interstitial silver impurity in amorphous hydrogenated silicon-rich nitride (SiN:H, 13% H), ground-state site in each structural model, averaged over models; HSE06 on r²SCAN geometries (remark: not checked against measurements; the glass is a bond-switching model); transition level above valence band (+1/-1): 1.63 eV
amorphous phase of In-Ga-Zn-O with 2:3:1 cation stoichiometry, O atom (of those within 4 Å) whose 1s level changes most at an O vacancy (charge +2); HSE06 on r²SCAN geometries (remark: such values missed their lab check; a learned potential made the glass; some sites include a lasting rearrangement of the glass); size of the quadrupole coupling C_Q of ¹⁷O (mean over 36 sites): 4.29 MHz; size of the quadrupole coupling C_Q of ¹⁷O (lowest of 36 sites): 1.59 MHz; size of the quadrupole coupling C_Q of ¹⁷O (highest of 36 sites): 6.96 MHz; scatter (1σ) of the size of the quadrupole coupling C_Q of ¹⁷O (over 36 sites): 1.46 MHz; size of the quadrupole coupling C_Q of ¹⁷O (mean over the 8 sites where it's bonded to 2 In and 1 Ga): 5.63 MHz; size of the quadrupole coupling C_Q of ¹⁷O (mean over the 5 sites where it's bonded to 2 In, 1 Ga and 1 Zn): 2.90 MHz
NH3-aided aqueous reaction of water with the SiGe model cluster SiH(OH)2-GeH3 that breaks the Si–Ge bond, 3 extra explicit H2O, [etchant] = 1 M, associative pathway; ωB97M-V/SMD//B3LYP-D4 (remark: this method missed its lab check; the change with temperature is unreliable; ωB97M-V's barriers for Ge and SiGe are far above those from measured etch rates); Gibbs energy barrier at 80 °C (largest rise from the reactants or any minimum reached first): 64.4 kJ/mol; log10 of the Eyring rate per bond in s⁻¹ (80 °C, 1 mol/L of etchant): 3.3
initially clean NbN(100) with 5.2 nm⁻² N exchanged for O, reaction N(surface) + H2O(g) + 1/2 H2(g) → O(surface) + NH3(g), 0.78 nm^2 surface supercell; rev-vdW-DF2//r²SCAN+rVV10 (remark: not checked against measurements; the slab may be too thin); mean reaction energy (from zero up to this coverage): -0.21 eV; mean reaction energy (from 2.6 per nm² up to this coverage): -0.31 eV
regular near-interface Si–Si bond in SiO2/Si(001) model 3, 1.6 Å into the Si from interface 1, total charge 0, reaction: Si-Si + HCl → Si-Cl + H-Si; r²SCAN+rVV10 + transition-state theory with a kT/h prefactor (remark: one path at one site in one model; more than one step, with one saddle converged; not checked against measurements); log10 of the zero-point-corrected forward rate per second (at 125 °C): -3.4; log10 of the zero-point-corrected forward rate per second (at 400 °C): 3.5; log10 of the zero-point-corrected reverse rate per second (at 125 °C): 2.7; log10 of the zero-point-corrected reverse rate per second (at 400 °C): 7.1
gaseous Ti(O)H2, name: dihydridooxotitanium; binary-encounter-Bethe (BEB) theory on G0W0 levels//ωB97X-D3(BJ) (remark: not checked against measurements); peak total electron-impact ionization cross section: 6.47 Å²; electron energy at the peak of the ionization cross section: 78 eV
AlN(10-10), with one NH2 on each top Al and one H on each top N, band of the bend of NH bonded to three Al (mixed with the Mo-O stretch of O bonded to Mo; the lower in wavenumber of 2 such; one mode per cell) at the reacting site after the step N-H* + MoO2Cl2 → N-MoO2Cl* + HCl, 0.9 nm² cell; r²SCAN+rVV10 (remark: the product may have lower forms); share of the named motion in the band: 70 %
clean InAs(110), neutral Sb atom on As's site, 1.57 nm² cell; r²SCAN+rVV10; Bader charge of the Sb atom (in the top atomic layer): -0.41 e; Bader charge of the Sb atom (in the second atomic layer): -0.56 e; Bader charge of the Sb atom (in the third atomic layer): -0.58 e; Bader charge of the Sb atom (in the fourth atomic layer): -0.56 e; Bader charge of the Sb atom (in the sixth atomic layer): -0.56 e
β-ZrF4(100) with one added ZrF4 unit, reaction Zr* + 4 F* + 3 SiH4(g) → ZrH3F(g) + 3 SiH3F(g) at the added Zr atom (originally bonded to 6 F), 1.54 nm² cell; rev-vdW-DF2//r²SCAN+rVV10 (remark: r2SCAN+rVV10 missed its lab check on which materials etch); overall reaction energy per atom removed: 5.04 eV
RhSi (rhodium silicide) in Pnma, vacancy-assisted Re migration, replacing rhodium, paired with a rhodium vacancy, b the shortest and c the longest axis; RPBE on r²SCAN geometries (remark: the same calculation in r2SCAN missed its lab check); activation energy of diffusion at a fixed vacancy concentration: 2.54 eV
reaction Hf(N(CH3)2)3(NH3)* → Hf(N(CH3)2)2(NH3)* + N(CH3)2* on Hf/N-terminated HfN(100); rev-vdW-DF2 (remark: this method puts whole depositions too far uphill); reaction energy (each species adsorbed separately): -0.36 eV
reaction Al(Me-amd)I2* → AlI2* + Me-amd* on Al/Cu-terminated η2-CuAl(001) (axes b < c < a), Me-amd: N,N'-dimethylacetamidinate; harmonic transition-state theory on optB88-vdW//rev-vdW-DF2 (remark: the same calculation in rev-vdW-DF2 missed its lab check on barriers); log10 of the forward rate constant in s⁻¹ (200 °C): 6.7; log10 of the forward rate constant in s⁻¹ (300 °C): 8.0; log10 of the forward rate constant in s⁻¹ (400 °C): 8.9; log10 of the backward rate constant in s⁻¹ (300 °C, per site at unit coverages): 9.4; log10 of the reaction probability per collision from the gas (300 °C): 0.0
[Fe(C2O4)2(H2O)2]²⁻ dissolved in water, octahedral, quintet, ligand bound by 4 carboxyl O; ligand, in any protonation state: oxalate; ωB97M-V/SMD//B3LYP-D4 with 12 explicit outer waters; total intrinsic atomic orbital charge on the outer waters: -0.37 e
outward diffusion of F at the Al-terminated γ-TiAl(110) surface, indices of the four-atom cell, the most weakly bound atom of an adsorbed layer of 4.4 F atoms/nm² (3 per cell), with the others left on the surface, from its most stable site 2.15 to 5 Å deep to that up to 2.15 Å deep; rev-vdW-DF2 (remark: not checked against measurements; not the effective barrier, as the route passes a lower minimum that would trap the atom); energy of the saddle point relative to the starting site (without zero-point energy): 0.42 eV
amorphous ternary oxide containing indium and zinc in a mole ratio of 5 to 1, O atom (bonded to 4 In at 2.10 to 2.31 Å), defect-free quenched configuration #6; DFT-r2SCAN (remark: such values missed their lab check; a learned potential made the glass); quadrupole coupling C_Q of ¹⁷O: -2.08 MHz; field-gradient asymmetry η: 0.75
HfAl2O5 with an amorphous structure, reaction Hf-O + H2 → Hf-H + H-O of one molecule with one Hf-O bond, reacting bond 2.07 Å, picked for a low product, attacked Hf CN(O) = 7, leaving O CN = 2 Al + 1 Hf, angles to the bond 103°/104°; r²SCAN+rVV10 (remark: a learned potential made the glass; rough, as the saddle's unstable mode wasn't resolved; the attacked bond doesn't fully break; a higher saddle may lie on the way); zero-point correction to the transition-state energy (relative to the free gas and the empty glass): 0.20 eV
lanthanum-doped o-HfO2 (Pbcn), dopant content 6.25% of cation sites, compensating oxygen-vacancy content 1.56% of oxygen sites, epitaxially strained to the (111) plane of the polar phase at +2% biaxial strain, in its own lowest-energy orientation, single Hf30La2O63 SQS; DFT-r2SCAN (remark: not checked against measurements); shortest edge of the pseudocubic cell: 5.056 Å; middle edge of the pseudocubic cell: 5.239 Å; longest edge of the pseudocubic cell: 5.546 Å
diffusion of the interstitial F along the Σ5 (310)[001] symmetric tilt grain boundary in fluorite CoSi2; DFT-PBEsol (remark: not checked against measurements; some host atoms leave their sites in the lowest form); migration barrier (along [001]): 1.67 eV; migration barrier (along [1-30]): 1.67 eV; migration barrier in the easiest direction minus the bulk's: 0.20 eV; migration barrier in the easiest direction minus the bulk's, plus the segregation energy: -1.09 eV
cubic gallium phosphide, Si_Ga–H_i, charge +1, spin 1/2, about C3v symmetry, nucleus: Ga with 4 P at 2.34 to 2.35 Å, 2.34 Å from the atom with the most spin, mean of 3 alike; r²SCAN on HSE06 geometries (remark: this charge is never the stable one); net spin on the atom (in its Voronoi cell): 0.000 electrons
EtSH adsorbed on α-cristobalite SiO2(101) with 4.9 NH2 per nm², undissociated, 0.61 molecules/nm²; r²SCAN+rVV10 (remark: the surface is metastable, as it has a lower form); deformation energy of the surface: 0.04 eV; deformation energy of the adsorbate: 0.00 eV; interaction energy of the deformed adsorbate and surface: -0.59 eV; nonlocal dispersion term of the adsorption energy: -0.24 eV
Si0.5Ge0.5(100) surface with OH bound to the Si atom and H to the Ge atom of each dimer, on alternating sides of the row, surface O atom (bonded to Si, and to Al of the adsorbate; level with the adsorbate-free surface's top heavy atom) beside the adsorbed product of the step O-H* + AlMe3 → O-AlMe2* + CH4, areal coverage of 0.82 per square nanometer; r²SCAN+rVV10 (remark: one random arrangement of the alloy; the product may have lower forms); bond length O-Si: 1.62 Å; bond length O-Al (to the adsorbate): 1.71 Å
ordered Mg0.125Zn0.875Se in F-43m, point defect Ir_Mg, alloy with ordered site occupancies; DFT-r2SCAN (remark: the spin is unsure); unpaired electrons (charge +2): 1; unpaired electrons (charge 0): 3; unpaired electrons (charge -1): 2; local moment on the Ir atom (charge +2, in its PAW sphere): 0.53 μB; local moment on the Ir atom (charge 0, in its PAW sphere): 1.74 μB; local moment on the Ir atom (charge -1, in its PAW sphere): 1.28 μB
amorphous ternary oxide containing gallium and zinc in a mole ratio of 2 to 1, Ga atom (bonded to 4 O; 2.08 Å from the defect) at an O vacancy (charge +2; the missing O was bonded to 3 Ga; nearest metals Ga at 2.1 Å, Ga at 2.1 Å, Ga at 2.6 Å, Ga at 2.8 Å and Zn at 2.9 Å); DFT-r2SCAN (remark: such values missed their lab check; a learned potential made the glass); quadrupole coupling C_Q of ⁷¹Ga: 26.8 MHz; field-gradient asymmetry η: 0.40
amorphous ternary oxide containing gallium and zinc in a mole ratio of 5 to 1, O atom (bonded to 4 Ga at 1.88 to 2.14 Å), defect-free quenched configuration #7; HSE06 on r²SCAN geometries (remark: such values missed their lab check; a learned potential made the glass); quadrupole coupling C_Q of ¹⁷O: -1.89 MHz